Within r²SCAN, BeMgS₂ in No. 122 (at 300 kelvin) is found to have a frequency below which heat is carried in 100 nm grains (50%) of 115 cm-1 and a frequency below which heat is carried in 100 nm grains (90%) of 263 cm-1.